Calculations on Y5RuPd2 [Pbam] with r2SCAN yield a nearest neighbours (Y–Ru) of 2.68 Å and a nearest neighbours (Y–Pd) of 2.95 Å. Calculations on TiVMo2O6 [R3] with r2SCAN+U yield a nearest neighbours (Ti–O) of 1.91 Å, a nearest neighbours (V–O) of 2.08 Å and a nearest neighbours (Mo–O) of 2.11 Å. With r2SCAN, we obtain for CaNi12B6 [R-3m] a nearest neighbours (Ni–B) of 2.02 Å and a nearest neighbours (Ca–Ni) of 3.06 Å. With r2SCAN+rVV10, we obtain for K6CrP4 [P63mc] a nearest neighbours (Cr–P) of 2.19 Å and a nearest neighbours (K–P) of 3.20 Å. With r2SCAN, we obtain for VRu2Pt [P4/mmm] a nearest neighbours (Ru–Pt) of 2.69 Å and a nearest neighbours (V–Ru) of 2.69 Å. Calculations on BaCo(SeO3)2 [C2/c] with r2SCAN+U yield a nearest neighbours (Se–O) of 1.67 Å, a nearest neighbours (Co–O) of 1.98 Å and a nearest neighbours (Ba–O) of 2.73 Å. With r2SCAN, we obtain for Na2MnSe3 [C2/m] a nearest neighbours (Mn–Se) of 2.51 Å and a nearest neighbours (Na–Se) of 2.81 Å. With r2SCAN+rVV10, we obtain for Sr6Bi2ON [Fm-3m] a nearest neighbours (Sr–N) of 2.56 Å, a nearest neighbours (Sr–O) of 2.60 Å and a nearest neighbours (Sr–Bi) of 3.65 Å. With r2SCAN+U, we obtain for FeGa2(PO4)3 [C2] a nearest neighbours (P–O) of 1.53 Å, a nearest neighbours (Ga–O) of 1.82 Å and a nearest neighbours (Fe–O) of 1.86 Å. With r2SCAN+U, we obtain for SrCeScO4 [Cmc21] a nearest neighbours (Sc–O) of 2.04 Å, a nearest neighbours (Ce–O) of 2.27 Å and a nearest neighbours (Sr–O) of 2.37 Å. Calculations on LaBr2Cl [P21/m] with r2SCAN+rVV10 yield a nearest neighbours (La–Cl) of 2.94 Å and a nearest neighbours (La–Br) of 3.10 Å. With r2SCAN, we obtain for Y2AlGe2 [P4/mbm] a nearest neighbours (Ge–Ge) of 2.54 Å, a nearest neighbours (Al–Ge) of 2.74 Å and a nearest neighbours (Y–Ge) of 2.89 Å. With r2SCAN, we obtain for Sc3TiCu4 [P4/mmm] a nearest neighbours (Ti–Cu) of 2.66 Å and a nearest neighbours (Sc–Cu) of 2.78 Å. With r2SCAN+rVV10, we obtain for Li2PbTiCl8 [P-1] a nearest neighbours (Ti–Cl) of 2.31 Å, a nearest neighbours (Li–Cl) of 2.33 Å and a nearest neighbours (Pb–Cl) of 2.82 Å. With r2SCAN+U, we obtain for ZrTaVO6 [P42nm] a nearest neighbours (Ta–O) of 1.99 Å, a nearest neighbours (V–O) of 2.03 Å and a nearest neighbours (Zr–O) of 2.08 Å. With r2SCAN+U, we obtain for CuNiO2 [P63/mmc] a nearest neighbours (Cu–O) of 1.82 Å and a nearest neighbours (Ni–O) of 1.97 Å.